Q: What does scalar-relativistic r2SCAN give for the isolated neutral Nb–Bi diatomic system (different orbitals for different spins, lowest state found)?
A: The number of excess majority-spin electrons at a distance of 0.4 Å is 2, the number of excess majority-spin electrons at a distance of 0.45 Å is 4, the number of excess majority-spin electrons at a distance of 0.6 Å is 0.00, the number of excess majority-spin electrons at a distance of 0.7 Å is 0.00, the number of excess majority-spin electrons at a distance of 0.8 Å is 0.00 and the number of excess majority-spin electrons at a distance of 0.9 Å is 0.00.

Task: estimate the scalar-relativistic Hartree-Fock result for the isolated neutral Se–Mo diatomic system (different orbitals for different spins, lowest state found) (remark: unlike r2SCAN's).
Answer: number of excess majority-spin electrons at a distance of 1.2 Å 4, number of excess majority-spin electrons at a distance of 1.3 Å 4, number of excess majority-spin electrons at a distance of 1.4 Å 4, number of excess majority-spin electrons at a distance of 1.5 Å 4 and number of excess majority-spin electrons at a distance of 1.6 Å 4

Task: estimate the scalar-relativistic r2SCAN result for the isolated neutral Ar–Rh diatomic system (different orbitals for different spins, lowest state found).
Answer: number of excess majority-spin electrons at a distance of 0.6 Å 1, number of excess majority-spin electrons at a distance of 0.7 Å 1, number of excess majority-spin electrons at a distance of 0.8 Å 1, number of excess majority-spin electrons at a distance of 0.9 Å 1, number of excess majority-spin electrons at a distance of 1 Å 1 and number of excess majority-spin electrons at a distance of 1.1 Å 1

Q: What does scalar-relativistic r2SCAN give for the isolated neutral Ge–Tc diatomic system (different orbitals for different spins, lowest state found) (remark: spin-contaminated, so the true ground state's may differ)?
A: The number of excess majority-spin electrons at a distance of 1.3 Å is 1, the number of excess majority-spin electrons at a distance of 1.4 Å is 1, the number of excess majority-spin electrons at a distance of 1.5 Å is 1 and the number of excess majority-spin electrons at a distance of 2 Å is 3.

Q: What does scalar-relativistic MP2 give for an isolated pair of neutral Ca and Ti atoms (lowest electronic state found, spin-unrestricted) (remark: unlike r2SCAN's)?
A: The number of excess majority-spin electrons at a distance of 0.35 Å is 0.00, the number of excess majority-spin electrons at a distance of 0.9 Å is 2, the number of excess majority-spin electrons at a distance of 1.6 Å is 0.00, the number of excess majority-spin electrons at a distance of 1.8 Å is 0.00 and the number of excess majority-spin electrons at a distance of 2.4 Å is 2.

Q: What does scalar-relativistic LDA give for the isolated neutral Cd–Xe diatomic system (different orbitals for different spins, lowest state found) (remark: unlike r2SCAN's)?
A: The number of excess majority-spin electrons at a distance of 0.6 Å is 4.

Task: estimate the scalar-relativistic Hartree-Fock result for an isolated pair of neutral Xe and Re atoms (lowest electronic state found, spin-unrestricted) (remark: unlike r2SCAN's).
Answer: number of excess majority-spin electrons at a distance of 0.6 Å 3, number of excess majority-spin electrons at a distance of 1.2 Å 1, number of excess majority-spin electrons at a distance of 1.8 Å 5 and number of excess majority-spin electrons at a distance of 2 Å 5

Q: What does scalar-relativistic r2SCAN give for an isolated pair of neutral Na and As atoms (lowest electronic state found, spin-unrestricted)?
A: The number of excess majority-spin electrons at a distance of 0.2 Å is 2, the number of excess majority-spin electrons at a distance of 0.25 Å is 0.00, the number of excess majority-spin electrons at a distance of 0.3 Å is 0.00, the number of excess majority-spin electrons at a distance of 0.35 Å is 0.00, the number of excess majority-spin electrons at a distance of 0.4 Å is 0.00 and the number of excess majority-spin electrons at a distance of 0.45 Å is 0.00.